{"compound": "orthorhombic Cd5ZnP2BiAs", "space_group": "Amm2, orthorhombic", "method": "PBE+D3", "remark": "doubtful: it includes the strain energy of another functional's geometry", "formation energy referenced to the Cmmm phases of Cd5ZnP2As2 and Cd5ZnP2Bi2 [meV/atom]": -9.760}